Cd3Na4O8Pu (space group R-3m) by r²SCAN shifted to the HSE06 gap => index of refraction at 589 nm for light polarized perpendicular to the c-axis 2.22, n (E ∥ c, λ = 589 nm) 2.02
AgCl3 (space group R-3m) by r²SCAN+rVV10 shifted to the HSE06 gap => index of refraction at 589 nm for light polarized perpendicular to the c-axis 1.92, n (E ∥ c, λ = 589 nm) 3.88
PdInTaO6 (space group P42nm) by r²SCAN shifted to the HSE06 gap => index of refraction at 589 nm for light polarized perpendicular to the c-axis 2.62, n (E ∥ c, λ = 589 nm) 2.79
Cl2Cs2I4Pu (space group C2/m) by r²SCAN+rVV10 shifted to the HSE06 gap => n(589 nm) at 40° from c 1.93, RI at 589 nm (vibration direction 48° from a) 2.04, n_b(589 nm) 2.57
Cd2Po2Rb2S (space group C2/m) by r²SCAN shifted to the HSE06 gap + SOC => RI at 589 nm (vibration direction 48° from a) 2.77, n(589 nm) at 16° from c 2.80, n_b(589 nm) 3.18
beta-vanadium(IV) oxide sulfate (space group Pnma) by r²SCAN+U shifted to the HSE06 gap => n_a(589 nm) 2.08, n_b(589 nm) 1.79, n (E ∥ c, λ = 589 nm) 1.78; vs lab value: VO(SO4) (phase not stated): refractive index = 1.845 (at 589 nm, greatest principal value), refractive index = 1.778 (at 589 nm, middle principal value)
K3HoAc2Se6 (space group C2/m) by r²SCAN+rVV10 shifted to the HSE06 gap => refractive index at 589 nm normal to the ab plane 2.23, n_b(589 nm) 2.37, n_a(589 nm) 2.37
Cl2H2U (space group R-3m) by r²SCAN+rVV10 shifted to the HSE06 gap => index of refraction at 589 nm for light polarized perpendicular to the c-axis 2.50, n (E ∥ c, λ = 589 nm) 2.07
Ca2Hf3O8 (space group C2/m) by r²SCAN shifted to the HSE06 gap => refractive index n for 589 nm light polarised nearly normal to the b–c plane 1.85, n(589 nm) at 5° from c 1.93, n_b(589 nm) 1.94
NiO4Te (space group P2/m) by r²SCAN+U+rVV10 shifted to the HSE06 gap => refractive index n for 589 nm light polarised nearly normal to the b–c plane 1.88, n_b(589 nm) 2.09, n(589 nm) at 8° from c 2.13
K2O6Se2Zn (space group R-3m) by r²SCAN shifted to the HSE06 gap => index of refraction at 589 nm for light polarized perpendicular to the c-axis 1.87, n (E ∥ c, λ = 589 nm) 1.70
AgInO5Se (space group C2/c) by r²SCAN shifted to the HSE06 gap => refractive index n for 589 nm light polarised nearly normal to the b–c plane 1.92, n(589 nm) at 5° from c 1.95, n_b(589 nm) 1.96
Cu2(OH)3Cl (space group C2/m) by r²SCAN shifted to the HSE06 gap => RI at 589 nm (vibration direction 31° from a) 1.83, n_b(589 nm) 1.85, n(589 nm) at 58° from c 1.91; vs lab value: Cu2(OH)3Cl (paratacamite, R-3): refractive index = 1.842 (at 589 nm, in the basal plane)
BiCa3P (space group P2_1/m) by r²SCAN+rVV10 shifted to the HSE06 gap => n_b(589 nm) 3.23, RI at 589 nm (vibration direction 34° from a) 3.76, n(589 nm) at 40° from c 4.07
HgZnS2 (space group R3m) by r²SCAN shifted to the HSE06 gap => index of refraction at 589 nm for light polarized perpendicular to the c-axis 2.66, n (E ∥ c, λ = 589 nm) 2.92
CoMg30O32Sn (space group P4/mmm) by r²SCAN+U shifted to the HSE06 gap => index of refraction at 589 nm for light polarized perpendicular to the c-axis 1.80, n (E ∥ c, λ = 589 nm) 1.88